180° domain wall of (010) orientation in Hf$_{0.5}$Zr$_{0.5}$O$_2$ in its polar orthorhombic Pca2_1 structure, with the tetragonal pattern reversed and the polar layers in register, which is locally Pbca, cations ordered in planes that alternate along c by HSE06 on r2SCAN+rVV10 geometries (remark: not checked against measurements) → wall energy -9.6 mJ/m², barrier for the whole wall to move one step (with oxygen crossing the cation plane) 247.5 mJ/m²
180° domain wall of (010) orientation in Hf$_{0.75}$Zr$_{0.25}$O$_2$ in its polar orthorhombic Pca2_1 structure, with the tetragonal pattern kept and the polar layers shifted by half a cell, cations ordered with one Zr in each 12-atom cell by DFT-PBEsol (remark: not checked against measurements) → wall energy 347.3 mJ/m², barrier for the whole wall to move one step (with oxygen staying in its cation tetrahedron) 94.7 mJ/m², change in polarization across the wall (with oxygen staying in its cation tetrahedron) 108.8 μC/cm²
the 180° domain wall on (100) in polar orthorhombic (Pca21) ZrO2, with the tetragonal pattern kept and the polar layers in register, at +2% biaxial strain across the polar axis by LDA on r2SCAN+rVV10 geometries (remark: not checked against measurements) → wall energy 192.2 mJ/m², barrier for the whole wall to move one step (with oxygen staying in its cation tetrahedron) 99.6 mJ/m²
the 180° domain wall on (010) in polar orthorhombic (Pca21) HfO2, with the tetragonal pattern kept and the polar layers in register, at -1% biaxial strain across the polar axis by r2SCAN+rVV10 (remark: not checked against measurements) → wall energy 465.5 mJ/m², barrier for the whole wall to move one step (with oxygen staying in its cation tetrahedron) 64.7 mJ/m², field that removes the barrier for the whole wall to move at 0 K (with oxygen staying in its cation tetrahedron) 4.0 MV/cm, change in polarization across the wall (with oxygen staying in its cation tetrahedron) 114.3 μC/cm², expansion across the wall 9 pm
(31$\bar{4}$0) 180° domain wall in wurtzite AlN, IDB* model, kink interval 3½ cells, step mechanism: kink motion, biaxial strain (in the plane perpendicular to the polarization axis): -2% by r2SCAN+rVV10 (remark: not checked against measurements) → wall energy 314 mJ/m², barrier for the whole wall to move one step 181.8 mJ/m², field that removes the barrier for the whole wall to move at 0 K 32 MV/cm, change in polarization across the wall 289.3 μC/cm²
(21$\bar{3}$0) 180° domain wall in wurtzite LiI, IDB* model, kink interval 2½ cells, step mechanism: kink motion, biaxial strain (in the plane perpendicular to the polarization axis): +3% by DFT-PBEsol (remark: not checked against measurements) → wall energy 17.9 mJ/m², barrier for the whole wall to move one step 13.2 mJ/m², change in polarization across the wall 39.3 μC/cm²
the 180° domain wall on (21-30) in wurtzite ZnO, an IDB* with a kink every 2½ cells, whose step moves those kinks, at -3% biaxial strain across the polar axis by LDA on r2SCAN+rVV10 geometries (remark: not checked against measurements) → wall energy 258.4 mJ/m², barrier for the whole wall to move one step 144.5 mJ/m²
(31$\bar{4}$0) 180° domain wall in wurtzite GaN, IDB* model, kink interval 3½ cells, step mechanism: kink motion, biaxial strain (in the plane perpendicular to the polarization axis): -3% by DFT-PBEsol (remark: not checked against measurements) → wall energy 422.4 mJ/m², barrier for the whole wall to move one step 191.3 mJ/m², change in polarization across the wall 293.4 μC/cm²
the 180° domain wall on (10-10) in wurtzite InN, the zigzag inversion boundary IDB*, at +2% biaxial strain across the polar axis by HSE06 on r2SCAN+rVV10 geometries (remark: not checked against measurements) → wall energy 180.1 mJ/m², barrier for the whole wall to move one step 290.9 mJ/m²
(10$\bar{1}$0) 180° domain wall in wurtzite Al$_{0.741}$Mg$_{0.130}$Ti$_{0.130}$N, zigzag inversion domain boundary (IDB*), single random configuration of 216 sites by r2SCAN+rVV10 (remark: not checked against measurements) → wall energy 191 mJ/m², mean barrier for the wall to move one step, held flat 368 mJ/m²